Y2TaAsO8 (Cm, No. 8) was studied in r2SCAN, where its CBM effective mass equals 1.43 m0.
Lu2Si2O7 (Fd-3m, No. 227) was studied in PBEsol, where its CBM effective mass equals 1.12 m0.
alpha-quartz SiO2 (P3221, No. 154) (1.5 GPa) was studied in PBE, where its CBM effective mass equals 0.50 m0. When SiO2 (amorphous) is measured, the electron mass is 0.5 m_e (film, tunnelling effective mass, thermally grown thin oxide, Fowler-Nordheim tunnelling).
Within rSCAN, CdAl4O7 (C2/c, No. 15) (under uniaxial strain of +2.4% in the [100] direction, other dimensions fixed) is found to have a CBM effective mass of 0.42 m0.
Cd5ZnS5Se (P2, No. 3) (+3% [001] uniaxial strain) was studied in LDA, where its CBM effective mass equals 0.09 m0.
SnGeSeTe (Pmn21, No. 31) was studied in rev-vdW-DF2 (remark: doubtful: the gap is so narrow that the bands may be inverted), where its CBM effective mass equals 0.23 m0.
Within PBE+D3, Cd5Zn3S7Se (R3m) is found to have a CBM effective mass of 0.13 m0.
Within PBEsol, InGa3Al2P6 (R3, No. 146) (-0.5% [1-100] uniaxial strain) is found to have a CBM effective mass of 0.14 m0.